K (Im-3m): calculated and measured properties

Resistivity at 300 K
- expt.: 6.15 μΩ cm (273 K)
- expt.: 7.2 μΩ cm (295 K, residual resistivity subtracted)
- expt.: 6.3 μΩ cm (273 K)
- expt.: 6.29 μΩ cm (273 K, electrical conductivity)
- calculated, r2SCAN: 3.389 μΩ cm
- calculated, PBEsol: 5.861 μΩ cm

C11
- expt.: 3.7 GPa (bcc, single crystal, 298 K)
- calculated, PBEsol: 4.21 GPa
- calculated, PBE: 4.08 GPa
- calculated, r2SCAN: 4 GPa
- calculated, revPBE: 3.6 GPa
- calculated, optB86b-vdW: 4.3 GPa
- calculated, PET-OMAD-S (machine-learned potential): 1.22 GPa
- calculated, LDA: 5 GPa
- calculated, PET-MAD-S 1.6 (machine-learned potential): 3.68 GPa
- calculated, BEEF-vdW: 4.2 GPa
- calculated, r2SCAN+rVV10: 4.2 GPa
- calculated, vdW-DF3-opt2: 4.4 GPa
- calculated, HSE06: 4 GPa
- calculated, PBE+D3: 4.8 GPa
- calculated, vdW-DF-cx: 3.8 GPa

Density
- expt.: 862 kg/m³, or 0.862 g/cm³ (293 K)
- calculated, r2SCAN: 0.85 g/cm³
- calculated, PBEsol: 0.918 g/cm³
- calculated, PBE: 0.883 g/cm³
- calculated, r2SCAN+rVV10: 0.87 g/cm³